Task: estimate the DFT-PBEsol result for the (001) surface of Ti3W (Cmcm) (8.8 Å film).
Answer: density of electronic states g(E) within roughly 0.2 eV on either side of the Fermi level 1.505 states/eV per atom

Task: estimate the DFT-r2SCAN result for a neutral Mn monovacancy (V_Mn) (6-fold site) in cubic CdMn7O12 (Im-3, no. 204) (40-atom cell).
Answer: density of electronic states g(E) within roughly 0.4 eV on either side of the Fermi level 0.133 states/eV per atom, spin polarisation near the Fermi level 99.99 %, total spin moment per cell 47 μB and largest single-site spin moment (m_max) 3.442 μB

Q: What does DFT-r2SCAN give for a neutral Sr vacancy in Sr2MgZn4Si3 (P-4m2) (30-atom cell)?
A: The average outward breathing displacement of the defect's nearest neighbours is -0.039 Å and the maximum atomic displacement in the host lattice is 0.095 Å.

Task: estimate the PBEsol+DMFT result for neutral Pt on the S site (Pt_S) (site 5 of 8) in trigonal Nb2PtS8Ti (P3m1, no. 156) (36-atom cell).
Answer: largest long-lived d-shell local moment in the paramagnetic state 0.246 μB and largest instantaneous d-shell magnetic moment 1.681 μB

Q: What does DFT-HSE06 give for Ga4Al3P3As4 (R3m)?
A: The theoretical largest energy gap near the Fermi level is 1.988 eV and the theoretical energy gap between occupied and unoccupied states is 1.988 eV.

Task: estimate the LAK result for substitutional Ge on the Al site (Ge_Al) (next to 10 Al and 2 Ni) in orthorhombic Al3Ni (Pmmm, no. 47) (1 in 24) (remark: doubtful: it includes the strain energy of another functional's geometry).
Answer: energy of substitution 0.83 eV

Q: What does DFT-PBEsol give for the (010) surface of In3GaPAs3 (Cm) (10.5 Å film)?
A: The ionization potential is 4.98 eV.

Q: What does DFT-PBEsol give for monoclinic Cr2HfN5Zr2 (C2/m, no. 12)?
A: The cell length a is 9.737 Å, the b-axis lattice constant is 4.449 Å and the cell parameter along the c axis is 6.856 Å.

Q: What does DFT (LDA) give for an isolated sheet of monoclinic Pt2SSe7Sn2 (Cm, no. 8) (2 layers) (remark: doubtful)?
A: The ionization potential is 5.83 eV.

Q: What does DFT-PBEsol give for the (1 1 0) tetragonal NiSc3Zn2 surface (P4/mmm, no. 123) (6.8 Å film)?
A: The work function Φ is 3.78 eV.

Q: What does DFT-PBEsol give for substitutional Si on the O site (Si_O) (2-fold site) in palmierite-type Ba3Nb2O8 (1 in 32)?
A: The total spin moment per cell is 2 μB.

Q: What does r2SCAN+D3(BJ) give for monoclinic HfS2Se2Zr (C2/m, no. 12)?
A: The cell length a is 25.10 Å, the b-axis lattice constant is 3.714 Å, the cell parameter along the c axis is 6.418 Å, the density ρ is 5.645 g cm⁻³, the ⟨dNN⟩ is 2.584 Å and the lattice parameter β (conventional cell) is 104.7 deg.

Task: estimate the HSE12s result for rhombohedral Br2Cd (R-3m, no. 166).
Answer: theoretical minimum direct band gap 4.236 eV

Task: estimate the r2SCAN+D3(BJ) result for HfZrW4 (F-43m).
Answer: volume 18.1 Å3/atom

Q: What does DFT-HSE06 give for substitutional Cu on the Si site (Cu_Si) in O3SiZn ilmenite (1 in 8)?
A: The total spin moment per cell is 1 μB and the largest single-site spin moment (m_max) is 0.796 μB.

Task: estimate the r2SCAN+D3(BJ) result for tetragonal Pd5SnTe2 (I4/mmm, no. 139).
Answer: density of electronic states g(E) within roughly 0.2 eV on either side of the Fermi level 0.358 states/eV per atom

Task: estimate the DFT-r2SCAN result for a neutral Pd monovacancy (V_Pd) in cubic PdSn2 (Fm-3m, no. 225) (24-atom cell).
Answer: average outward breathing displacement of the defect's nearest neighbours -0.081 Å and maximum atomic displacement in the host lattice 0.082 Å

Task: estimate the DFT-r2SCAN result for triclinic Al4As3B2N2P (P1, no. 1).
Answer: theoretical bandgap 0.50 eV

Q: What does DFT-r2SCAN give for a neutral O interstitial in MnPt3O6 (Cmmm) (30-atom cell) (remark: not the ground state)?
A: The total spin moment per cell is 14.96 μB and the largest single-site spin moment (m_max) is 4.293 μB.

Task: estimate the DFT-r2SCAN result for rhombohedral Cu3Ni3Ti2 (R32, no. 155).
Answer: E_form -0.26 eV per atom

Q: What does DFT-r2SCAN give for neutral Al on the Sb site (Al_Sb) (next to 1 Al and 3 Ga) in rhombohedral Al3Ga4Sb7 (R3, no. 146) (28-atom cell)?
A: The average outward breathing displacement of the defect's nearest neighbours is -0.120 Å and the maximum atomic displacement in the host lattice is 0.143 Å.

Q: What does PET-OMat-S (machine-learned potential) give for hexagonal GePt2Y (P6_3/mmc, no. 194)?
A: The lowest Γ-point phonon frequency excluding acoustic modes (imaginary reported as negative) is 62.11 cm^-1.

Q: What does DFT-HSE06 give for the (0 1 0) orthorhombic C2Ge5Si3 surface (Imm2, no. 44) (5.4 Å film)?
A: The theoretical bandgap is 0.00 eV.

Q: What does HISS give for the (11-20) trigonal Cu2O4ScY surface (P-3m1, no. 164) (8.4 Å film)?
A: The conduction band minimum below the vacuum level is 1.28 eV.